Simulation summary

Calculations on the (110) surface of Ga2AsSb (I-42d) (4.2 Å film) with HSE yield a calculated lowest direct bandgap of 2.150 eV. Experiment gives bulk GaAs0.5Sb0.5 (alloy, F-43m) a band gap of 0.81 eV.
Calculations on a Mg2CdZnO4(100) slab (No. 121) (t_film = 7.1 Å) with HSE yield a calculated lowest direct bandgap of 0.799 eV.
With HSE03, we obtain for an isolated sheet of SiAsS (No. 2) (thickness of 2 layers) a calculated lowest direct bandgap of 2.648 eV.
With HISS, we obtain for a RbNaPb2As2(11-20) slab (No. 156) (t_film = 4.3 Å) a calculated lowest direct bandgap of 1.454 eV.
With r²SCAN, we obtain for a (101)-cut slab of PtTe (~14 Å thick, outermost Te replaced by O) a calculated lowest direct bandgap of 0.418 eV.
With SCAN+rVV10, we obtain for BaPdO3 (C2/m) a calculated lowest direct bandgap of 2.203 eV.
With HSE, we obtain for an Ag2SnTe3(010) slab (No. 43) (t_film = 13.5 Å) a calculated lowest direct bandgap of 0.985 eV.
With GGA-PBEsol, we obtain for a SrSnS2(010) slab (No. 31) (t_film = 11.8 Å) a calculated lowest direct bandgap of 0.627 eV.
With HSE06+D3, we obtain for HgTeSe2 (C2/m) a calculated lowest direct bandgap of 1.225 eV.
Calculations on the (010) surface of TlCNS (Pbcm) (6.7 Å film) with HSE yield a calculated lowest direct bandgap of 3.273 eV.
With HSEsol, we obtain for a perovskite ZnGeO3(001) slab (No. 62) (t_film = 5.0 Å) a calculated lowest direct bandgap of 3.402 eV.
With evGW0@r2SCAN, we obtain for Zn2SnO4 (No. 65) a calculated lowest direct bandgap of 2.748 eV.